First-principles data

According to B3PW91, BaCoSeSO$_8$ (Cm) (remark: doubtful: it includes the strain energy of another functional's geometry) has an alloy formation enthalpy from the C2/m parent compounds BaCoS$_2$O$_8$ and BaCoSe$_2$O$_8$ of 5.287 meV atom⁻¹.